- YbCu2Si2 [I4/mmm], (100) surface, 7.8 Å film: SevenNet-l3i5 (machine-learned potential) surface energy σ 1.15 J/m²
- (110) cubic LaYRuCu surface [F-43m, No. 216], 12.2 Å film: WC (remark: doubtful: it includes the strain energy of another functional's geometry) surface energy σ 1.23 J/m²
- RbMo3Se3 [P63/m], (0001) surface, 8.9 Å film: r²SCAN surface energy σ 0.89 J/m²
- (100) tetragonal Ba2MgS2I2 surface [I4/mmm, No. 139], 7.4 Å film: WC (remark: doubtful: it includes the strain energy of another functional's geometry) surface energy σ 0.55 J/m²
- (110) cubic RuRhZnSn surface [F-43m, No. 216], 8.7 Å film: SOGGA (remark: doubtful: it includes the strain energy of another functional's geometry) surface energy σ 1.97 J/m²
- (101) tetragonal Ir2AuSi2 surface [I4/mmm, No. 139], 10.4 Å film: BEEF-vdW (remark: doubtful: it includes the strain energy of another functional's geometry) surface energy σ 1.92 J/m²
- CaSnS2 [P4/nmm], (001) surface, 11.4 Å film: HSE surface energy σ 0.09 J/m²
- Fe2Co3Ge [P-3m1], (10-10) surface, 13.8 Å film: GGA-PBEsol surface energy σ 2.59 J/m²